Simulation summary

1. PbSi7C2Ge6 [Imm2], +1.6% uniaxial strain along [001]: MACE-MPA-0 (machine-learned potential) lowest zone-center optical phonon frequency (negative if imaginary) 34.32 cm⁻¹